{"formula": "2-atom Pt cluster on H-passivated Si(111) with one H per surface Si atom", "case": "lowest-energy isomer located, incl. any surface reaction", "xc": "HSE06+D3(BJ)//r2SCAN+rVV10", "remark": "the same calculation in r2SCAN+rVV10 missed its lab check; it reacts with the surface, and a lower structure may well be missing", "binding energy per atom relative to isolated adatoms (positive = bound) [eV]": 0.31, "E_bind per atom, free-atom reference (positive = stable) [eV]": 4.60}